First-principles data

crystal & symmetry & case & method & result & experiment \\
\hline
AlHgRbSe$_3$ & P2$_1$/c, #14 & temperature: 300 & Boltzmann equation in PET-MAD, on a structure that the potential relaxed and DFT didn't & off-diagonal share of the lattice thermal conductivity at 300 K in an MLIP-based BTE calculation 37.00 %; relative contribution of four-phonon processes to the scattering of heat-carrying modes at 300 K, from the Boltzmann transport equation with a machine-learned potential 15.0 %; cutoff MFP giving half of the total lattice thermal conductivity at 300 K by the BTE with a machine-learned force field 4.0 nm; MLIP lattice thermal conductivity in the a direction at 300 K from the phonon BTE 0.24 W m⁻¹ K⁻¹; κ$_{ph}$,b (300 K, MLIP + BTE) 0.16 W m⁻¹ K⁻¹; c-axis lattice thermal conductivity at 300 K from the Boltzmann transport equation with a machine-learned potential 0.50 W m⁻¹ K⁻¹ & - \\
wolframite-type MoMnO$_4$ & - & - & r2SCAN & E$_{form}$ -2.2 eV/atom & MoMnO4 (C2/m): formation enthalpy -284.8 kcal/mol, or -2.058 eV/atom (298 K, solution calorimetry) \\
Ta3W2B & Cmcm & (010) surface & r2SCAN & E$_{surf}$ 3.0 J m⁻² & - \\
zircon-type NbBO$_4$ & - & temperature: 300 & r2SCAN & lattice contribution to the thermal conductivity at 300 K, maximized over direction (Boltzmann equation, r2SCAN functional) 46.25 W m⁻¹ K⁻¹; average lattice thermal conductivity κ$_L$ at 300 K without isotope scattering (Boltzmann transport equation, r2SCAN) 38.63 W m⁻¹ K⁻¹; proportion of heat-carrying phonon scattering due to four-phonon interactions in an r2SCAN BTE calculation at 300 K 2.3 %; cutoff MFP giving half of the total lattice thermal conductivity at 300 K by the BTE with the r2SCAN meta-GGA 109.0 nm; r2SCAN-BTE κ$_l$ ∥ a at 300 K 34.56 W m⁻¹ K⁻¹; BTE-calculated b-direction phonon thermal conductivity κ$_{ph}$ at 300 K in r2SCAN 34.56 W m⁻¹ K⁻¹ & - \\
MoSnO$_4$ & I4$_1$/a, #88 & - & r2SCAN & density 5.43 g cm⁻³; decomposition energy ΔE$_d$ (compound minus competing phases) 148 meV per atom; cohesive energy per atom 5.22 eV/atom & - \\
Sn$_6$In$_6$CdCs$_6$ & R$\bar{3}$, #148 & - & r2SCAN & decomposition energy ΔE$_d$ (compound minus competing phases) 87 meV per atom & - \\
MoTi$_2$Si & Ama2, #40 & (110) face & r2SCAN & vacuum work function 3.8 eV & - \\
GaAl2As3 & Imm2 & temperature: 300 & r2SCAN & lattice thermal conductivity along the c axis at 300 K (BTE, r2SCAN) 43.30 W m⁻¹ K⁻¹ & - \\